Computed values

CF2O adsorbed on the Mo(110) surface | optB88-vdW//rev-vdW-DF2 (remark: the same calculation in rev-vdW-DF2 missed its lab check; some starts fell apart, so it may be short-lived) | adsorption energy E_ads (negative = bound) -1.48 eV | formation energy with H2O(g), CH4(g), HF(g) and H2(g) as reference species 1.20 eV
amorphous Ga-Zn-O with Ga:Zn = 1:2, Zn atom (bonded to 4 O; 2.69 Å from the defect) at interstitial H (charge +1; as a hydroxyl; nearest metals Zn at 2.5 Å, Zn at 2.7 Å, Zn at 2.8 Å, Ga at 2.8 Å and Ga at 3.1 Å) | DFT (r2SCAN) (remark: such values missed their lab check; a learned potential made the glass; includes a lasting rearrangement of the glass) | ⁶⁷Zn NQCC (C_Q) 14.7 MHz | EFG asymmetry parameter η 0.41
amorphous Ga-Zn-O with Ga:Zn = 5:1, O atom (bonded to 3 Ga; 3.13 Å from the defect) at an O vacancy holding one H (charge +1; as H on metal; the missing O was bonded to 3 Ga; nearest metals Ga at 1.7 Å, Ga at 1.8 Å, Ga at 2.2 Å, Ga at 3.5 Å and Ga at 3.5 Å) | DFT (r2SCAN) (remark: such values missed their lab check; a learned potential made the glass) | C_Q(¹⁷O) 5.72 MHz | EFG asymmetry parameter η 0.76
the gas-phase dissociative electron attachment e⁻ + ZrCpBr → ZrBr⁻ + Cp | CCSD(T)//ωB97X-D3(BJ) (remark: not checked against measurements) | 0 K thermochemical threshold energy 3.89 eV
non-crystalline In–Ga–Zn oxide with [In]:[Ga]:[Zn] = 3:1:1, In atom (neighbours O at 2.08, 2.12, 2.17, 2.17 and 2.18 Å; nearest metal In at 3.24 Å; 2.22 Å from the defect) at an O vacancy (charge +2; the missing O was bonded to 2 In and 1 Ga; nearest metals Ga at 1.9 Å, In at 2.2 Å, In at 2.2 Å, In at 3.4 Å and In at 3.8 Å) | LAK ΔSCF on r²SCAN geometries (remark: not checked against measurements; a learned potential made the glass; includes a lasting rearrangement of the glass; without the cell's charged background, about 0.2 eV higher per unit of positive charge) | In 3d core-level binding energy shift relative to the In average in the defect-free film 0.18 eV
rutile TiO2 [P42/mnm], vacancy of O next to a vacancy of Ti, charge -2, atom: Ti with 5 O at 1.79 to 2.01 Å, 2.2 Å from the defect | HSE06 ΔSCF on r²SCAN geometries (remark: such values missed their lab check, which had only other elements) | Ti 2p core-level shift relative to the perfect crystal -0.44 eV
pair of neutral Ti and Pd atoms in vacuum, lowest state found, referenced to the free atoms | scalar-relativistic r²SCAN (remark: not checked against measurements) | pair interaction energy at an interatomic distance of 0.25 Å 10385.4 eV | pair interaction energy at an interatomic distance of 0.3 Å 6838.2 eV | pair interaction energy at an interatomic distance of 0.35 Å 4583.7 eV | pair interaction energy at an interatomic distance of 0.4 Å 3203.6 eV | pair interaction energy at an interatomic distance of 0.45 Å 2307.8 eV | pair interaction energy at an interatomic distance of 0.5 Å 1703.1 eV
pair of neutral Ni and Cd atoms in vacuum, lowest state found, referenced to the free atoms | scalar-relativistic r²SCAN (remark: not checked against measurements) | pair interaction energy at an interatomic distance of 1.3 Å 38.36 eV | pair interaction energy at an interatomic distance of 1.4 Å 24.28 eV | pair interaction energy at an interatomic distance of 1.5 Å 15.28 eV | pair interaction energy at an interatomic distance of 1.6 Å 9.523 eV | pair interaction energy at an interatomic distance of 1.8 Å 3.506 eV | pair interaction energy at an interatomic distance of 2 Å 0.732 eV